Pd4Pt (R-3m), [0001] axis strained uniaxially by +2% / PBEsol / density of states within about 0.2 eV of the Fermi energy 1.988 states/eV per atom / E_strain 3.627 meV/atom / uniaxial stress (+ tensile, − compressive) 4.074 GPa
ScFeLa2O6 (R-3), [0001] axis strained uniaxially by -1.5% / PBE (remark: doubtful: the run may have ended in a false, metastable or unconverged electronic or spin state) / mean atomic volume 12.2 Å3/atom
PdTeSe (P3m1) / optB88-vdW / mean atomic volume 23.4 Å3/atom
LaKTe2 (R-3m), [1-100] axis strained uniaxially by +1% / HSE06@PBE / computed E_g^dir 2.898 eV
SbB7N8 (Cmm2) / rev-vdW-DF2 / density of states within about 0.4 eV of the Fermi energy 0.181 states/eV per atom
NbWS4 (P-6m2) / SevenNet-l3i5 (machine-learned potential) (remark: doubtful: it includes the strain energy of another functional's geometry) / ΔH_f -0.90 eV per atom
Pd6GeSi2 (P-6), +1.5% equibiaxial strain in (0001) / PBE+D2 / computed band gap E_g 0.00 eV
PbCs4Br6 (R-3c), lattice fixed to that of Cs4PbI6 / HSE06@PBE / computed band gap E_g 4.58 eV